Task: estimate the HISS result for monoclinic Pb5SnTe6 [C2/m] (remark: without LO-TO splitting).
Answer: maximum zone-center phonon frequency (no LO-TO splitting) 110 cm^-1

Task: estimate the PET-OMAD-S (machine-learned potential) result for tetragonal CsTlSe [P4/nmm] (remark: without LO-TO splitting).
Answer: maximum zone-center phonon frequency (no LO-TO splitting) 110 cm^-1

Task: estimate the GGA-PBEsol result for cubic Pd7Co [Fm-3m] (remark: without LO-TO splitting).
Answer: maximum zone-center phonon frequency (no LO-TO splitting) 249 cm^-1

Task: estimate the r²SCAN+D3(BJ) result for rhombohedral PtSSe [R-3m] (+1.8% shear strain between [1-100] and [0001]) (remark: without LO-TO splitting).
Answer: maximum zone-center phonon frequency (no LO-TO splitting) 336 cm^-1